{"formula": "Cs4CuAuAs2", "sg": "#12", "xc": "r2SCAN with spin–orbit coupling", "spin splitting of the valence band [meV]": 0.00, "valence-band spin-splitting constant [eV Å]": 0.00, "spin-orbit-induced spin splitting in the conduction band [meV]": 0.00, "conduction-band spin-splitting coefficient α [eV Å]": 0.00}
{"formula": "MgSn5Te6", "sg": "#12", "xc": "r2SCAN with spin–orbit coupling", "spin splitting of the valence band [meV]": 0.00, "valence-band spin-splitting constant [eV Å]": 0.00, "spin-orbit-induced spin splitting in the conduction band [meV]": 0.00, "conduction-band spin-splitting coefficient α [eV Å]": 0.00}
{"formula": "NaSn2(AsO4)3", "sg": "#167", "xc": "r2SCAN with spin–orbit coupling", "spin splitting of the valence band [meV]": 0.00, "valence-band spin-splitting constant [eV Å]": 0.00, "spin-orbit-induced spin splitting in the conduction band [meV]": 0.00, "conduction-band spin-splitting coefficient α [eV Å]": 0.00}
{"formula": "Cs3KTh2S6", "sg": "#12", "xc": "r2SCAN with spin–orbit coupling", "spin splitting of the valence band [meV]": 0.00, "valence-band spin-splitting constant [eV Å]": 0.00, "spin-orbit-induced spin splitting in the conduction band [meV]": 0.00, "conduction-band spin-splitting coefficient α [eV Å]": 0.00}
{"formula": "C8H20N2O10", "sg": "#14", "xc": "r2SCAN with spin–orbit coupling", "spin splitting of the valence band [meV]": 0.00, "valence-band spin-splitting constant [eV Å]": 0.00, "spin-orbit-induced spin splitting in the conduction band [meV]": 0.00, "conduction-band spin-splitting coefficient α [eV Å]": 0.00}
{"formula": "Ca6As2PBr3", "sg": "#12", "xc": "r2SCAN with spin–orbit coupling", "spin splitting of the valence band [meV]": 0.00, "valence-band spin-splitting constant [eV Å]": 0.00, "spin-orbit-induced spin splitting in the conduction band [meV]": 0.00, "conduction-band spin-splitting coefficient α [eV Å]": 0.00}
{"formula": "Te2Br", "sg": "Pnma", "xc": "r2SCAN with spin–orbit coupling", "spin splitting of the valence band [meV]": 0.00, "valence-band spin-splitting constant [eV Å]": 0.00, "spin-orbit-induced spin splitting in the conduction band [meV]": 0.00, "conduction-band spin-splitting coefficient α [eV Å]": 0.00}
{"formula": "Cs2LiSrBr5", "sg": "#36", "xc": "r2SCAN with spin–orbit coupling", "spin splitting of the valence band [meV]": 1, "valence-band spin-splitting constant [eV Å]": 0.06, "spin-orbit-induced spin splitting in the conduction band [meV]": 0.00}
{"formula": "NaGaTeO5", "sg": "C2/c", "xc": "r2SCAN with spin–orbit coupling", "spin splitting of the valence band [meV]": 0.00, "valence-band spin-splitting constant [eV Å]": 0.00, "spin-orbit-induced spin splitting in the conduction band [meV]": 0.00, "conduction-band spin-splitting coefficient α [eV Å]": 0.00}
{"formula": "Cs2PSe5", "sg": "#2", "xc": "r2SCAN with spin–orbit coupling", "spin splitting of the valence band [meV]": 0.00, "valence-band spin-splitting constant [eV Å]": 0.00, "spin-orbit-induced spin splitting in the conduction band [meV]": 0.00, "conduction-band spin-splitting coefficient α [eV Å]": 0.00}
{"formula": "CrVO4-type indium(III) phosphate", "sg": "#63", "xc": "r2SCAN with spin–orbit coupling", "spin splitting of the valence band [meV]": 0.00, "valence-band spin-splitting constant [eV Å]": 0.00, "spin-orbit-induced spin splitting in the conduction band [meV]": 0.00, "conduction-band spin-splitting coefficient α [eV Å]": 0.00}
{"formula": "KCaAl2F9", "sg": "#20", "xc": "r2SCAN with spin–orbit coupling", "spin splitting of the valence band [meV]": 0.00, "spin-orbit-induced spin splitting in the conduction band [meV]": 0.00}
{"formula": "Cs2NaYI6", "sg": "Fm-3m", "xc": "r2SCAN with spin–orbit coupling", "spin splitting of the valence band [meV]": 0.00, "valence-band spin-splitting constant [eV Å]": 0.00, "conduction-band split-off energy [eV]": 0.062, "spin-orbit-induced spin splitting in the conduction band [meV]": 0.00, "conduction-band spin-splitting coefficient α [eV Å]": 0.00}
{"formula": "silicon", "sg": "#12", "xc": "r2SCAN with spin–orbit coupling", "spin splitting of the valence band [meV]": 0.00, "valence-band spin-splitting constant [eV Å]": 0.00, "spin-orbit-induced spin splitting in the conduction band [meV]": 0.00, "conduction-band spin-splitting coefficient α [eV Å]": 0.00}
{"formula": "LiAgTeCl6", "sg": "#163", "xc": "r2SCAN with spin–orbit coupling", "spin splitting of the valence band [meV]": 0.00, "valence-band spin-splitting constant [eV Å]": 0.00, "spin-orbit-induced spin splitting in the conduction band [meV]": 0.00, "conduction-band spin-splitting coefficient α [eV Å]": 0.00}
{"formula": "IrAsSe", "sg": "Pca21", "xc": "r2SCAN with spin–orbit coupling", "spin splitting of the valence band [meV]": 61, "spin-orbit-induced spin splitting in the conduction band [meV]": 10, "conduction-band spin-splitting coefficient α [eV Å]": 0.24}
{"formula": "Ba2MgBiAs", "sg": "#36", "xc": "r2SCAN with spin–orbit coupling", "spin splitting of the valence band [meV]": 29, "valence-band spin-splitting constant [eV Å]": 0.52, "spin-orbit-induced spin splitting in the conduction band [meV]": 24, "conduction-band spin-splitting coefficient α [eV Å]": 0.67}
{"formula": "RbTl2YCl6", "sg": "#146", "xc": "r2SCAN with spin–orbit coupling", "spin splitting of the valence band [meV]": 0.00, "spin-orbit-induced spin splitting in the conduction band [meV]": 170, "conduction-band spin-splitting coefficient α [eV Å]": 0.72}
{"formula": "FrTaCl6", "sg": "C2/c", "xc": "r2SCAN with spin–orbit coupling", "spin splitting of the valence band [meV]": 0.00, "valence-band spin-splitting constant [eV Å]": 0.00, "spin-orbit-induced spin splitting in the conduction band [meV]": 0.00, "conduction-band spin-splitting coefficient α [eV Å]": 0.00}
{"formula": "LaZnPO", "sg": "#129", "xc": "r2SCAN with spin–orbit coupling", "spin splitting of the valence band [meV]": 0.00, "valence-band spin-splitting constant [eV Å]": 0.00, "spin-orbit-induced spin splitting in the conduction band [meV]": 0.00, "conduction-band spin-splitting coefficient α [eV Å]": 0.00}
{"formula": "AgIrS2", "sg": "#166", "xc": "r2SCAN with spin–orbit coupling", "spin splitting of the valence band [meV]": 0.00, "valence-band spin-splitting constant [eV Å]": 0.00, "spin-orbit-induced spin splitting in the conduction band [meV]": 0.00, "conduction-band spin-splitting coefficient α [eV Å]": 0.00}
{"formula": "C19H16FN3O", "sg": "P-1", "xc": "r2SCAN with spin–orbit coupling", "spin splitting of the valence band [meV]": 0.00, "valence-band spin-splitting constant [eV Å]": 0.00, "spin-orbit-induced spin splitting in the conduction band [meV]": 0.00, "conduction-band spin-splitting coefficient α [eV Å]": 0.00}
{"formula": "MnH3C7O3", "sg": "#2", "xc": "r2SCAN with spin–orbit coupling", "spin splitting of the valence band [meV]": 0.00, "valence-band spin-splitting constant [eV Å]": 0.00, "spin-orbit-induced spin splitting in the conduction band [meV]": 0.00, "conduction-band spin-splitting coefficient α [eV Å]": 0.00}
{"formula": "NaTlCaCl4", "sg": "#74", "xc": "r2SCAN with spin–orbit coupling", "spin splitting of the valence band [meV]": 0.00, "valence-band spin-splitting constant [eV Å]": 0.00, "spin-orbit-induced spin splitting in the conduction band [meV]": 0.00, "conduction-band spin-splitting coefficient α [eV Å]": 0.00}